DFT (LDA) gives L12 Fe₃Pt (Pm3̄m, #221) (remark: doubtful) an energy of formation of -0.01 eV/atom.

MACE-MPA-0 (machine-learned potential) gives ordered Sr₀.₅Ca₀.₅CdO₂ (P4/mmm, #123) an energy of formation of -1.86 eV/atom.

DFT-PBE predicts that FHfN (F4̄3m, #216) (remark: doubtful: it includes the strain energy of another functional's geometry) has an energy of formation of -2.32 eV/atom.

PBE+D3(BJ) gives tetradymite-type Sb₂SeTe₂ an energy of formation of -0.19 eV/atom.

DFT-PBEsol gives CoPZr (F4̄3m, #216) an energy of formation of -1.06 eV/atom.

DFT (LDA) gives CSi₃ (Cm, #8) (remark: doubtful: it includes the strain energy of another functional's geometry) an energy of formation of 0.40 eV/atom.

DFT-PBE predicts that Li4H3O3Cl (P21/m) has an energy of formation of -1.64 eV/atom.

SCAN predicts that Ti4AlSi3 (I4/mmm) (remark: doubtful: it includes the strain energy of another functional's geometry) has an energy of formation of -0.51 eV/atom.